First-principles data

We ran optB88-vdW//rev-vdW-DF2 on the conversion of adsorbed [CH$_3$][N]1[Si]2[N]([CH$_3$])[C]12[CH$_3$] into adsorbed cyclo[C(CH$_3$)(NCH$_3$)N(CH$_3$)Si] on Co(0001) (remark: not checked against measurements) and found that its reaction energy (each species adsorbed separately) is 0.82 eV.

We ran optB88-vdW//rev-vdW-DF2 on decomposition of adsorbed CHCCCC to adsorbed CHCCC and adsorbed atomic carbon on Al/Ru-terminated RuAl(110) (remark: not checked against measurements) and found that its reaction energy (each species adsorbed separately) is -0.37 eV.

When the reaction SiO* → O* + Si* on Si-terminated Mo3Si(110) precovered with 17.7 Si per nm² (1.35 nm² cell) is calculated with optB88-vdW//rev-vdW-DF2 (remark: not checked against measurements; the surface itself rearranges; the search may have missed a lower arrangement of the layer), the reaction energy (each species adsorbed separately) is -0.19 eV.

We ran r²SCAN+rVV10 on the reaction O-H* + O-Zr(NMe2)3* → (O)2Zr(NMe2)2* + HNMe2 (later ligand exchange; following O-H* + Zr(NMe2)4 → O-Zr(NMe2)3* + HNMe2; the grafted Zr is bonded to one O and one OH of the surface) on α-cristobalite SiO$_2$(101) with a single-silanol surface concentration of 4.9 × 10¹⁴ cm⁻² (cell area 1.63 nm²) (remark: not checked against measurements; the starting surface has a lower form) and found that its reaction energy (to the separated products) is -0.18 eV, its reaction energy (to the separated products, at the best site found) is -0.28 eV, its reaction energy (to the adsorbed products, before desorption) is -1.14 eV and its desorption energy of the gaseous product is 0.96 eV.

We ran ωB97M-V//r²SCAN+rVV10 on the etch step (*N)2Si(OH)2 + H3PO4(g) → (*N)Si(OH)2(OPO(OH)2)···*NH (H3PO4 adding across the Si-N back bond; once the site has reacted with 1 H2O; the site also has a dative bond to *NH2) on β-Si$_3$N$_4$(0001) surface with 6.0 NH$_2$ and 6.0 NH groups per nm² (1.50 nm² supercell) (remark: not checked against measurements) and found that its reaction energy (from the separated reactants to the product) is -0.74 eV.

We ran rev-vdW-DF2 on the reaction Rh(MeCp)(chd)* + O* → Rh(chd)* + cyclo[C(CH3)(O)CHCHCHCH]* on Rh(100) (chd: 1,3-cyclohexadiene) (remark: this method puts whole depositions too far uphill; an adsorbed state has a lower form, perhaps behind a barrier) and found that its reaction energy (each species adsorbed separately) is -2.21 eV.

We ran optB88-vdW//rev-vdW-DF2 on IrO(CH$_2$CHCH$_2$)* → Ir(CH$_2$CHCH$_2$)* + O* on Ir(100) (remark: this method puts whole depositions too far uphill) and found that its reaction energy (each species adsorbed separately) is -0.12 eV.

We ran r²SCAN+rVV10//rev-vdW-DF2 on the reaction Zr(N(CH3)2)2(Cp)* → Zr(N(CH3)2)2* + (Cp)* on Al-terminated D023-ZrAl3(110) (remark: this method puts whole depositions too far uphill) and found that its reaction energy (each species adsorbed separately) is 0.96 eV.

We ran RPBE//rev-vdW-DF2 on CH$_3$OH* → CH$_3$O* + H* on Cp-precovered Mo(321) (2.4 Cp/nm²) (supercell area of 1.67 nm²) (remark: not checked against measurements; the layer has a lower arrangement that the search missed) and found that its reaction energy (each species adsorbed separately) is -1.49 eV.

When F ligand detachment on Al-terminated Ni$_2$Al$_3$(10$\bar{1}$1) (Al(N(CH$_3$)$_2$)F → Al(N(CH$_3$)$_2$) + F, all species adsorbed) is calculated with RPBE//rev-vdW-DF2 (remark: this method puts whole depositions too far uphill), the reaction energy (each species adsorbed separately) is 0.17 eV.

We ran rev-vdW-DF2 on the formation of 2 carbon adatoms from surface-bound C2 on the Al-terminated (100) facet of NiAl (remark: not checked against measurements) and found that its reaction energy (each species adsorbed separately) is -1.08 eV.

When the etch step (*Si)SiCl3 → *SiCl + SiCl2(g) (SiCl2 leaving; once the site has reacted with 2 HCl) on (2×1) Si$_{0.5}$Ge$_{0.5}$(100) with one chlorine atom chemisorbed on each atom of the surface dimers (reacting Si with initial Si–Cl 2.04, 2.04, 2.04 Å and Si–Si 2.38 Å, 2.04 Å and 2.38 Å bonds cleaved, 1.22 nm² supercell) is calculated with HSE06-D3(BJ)//r²SCAN+rVV10 with a ωB97M-V cluster correction (remark: r2SCAN+rVV10 missed its lab check on desorption; includes the strain of a crowded layer; may include the relief of strain in an etched pit; one random arrangement of the alloy), the reaction energy (to the separated products) is 1.38 eV and the desorption energy of the gaseous product is 0.29 eV.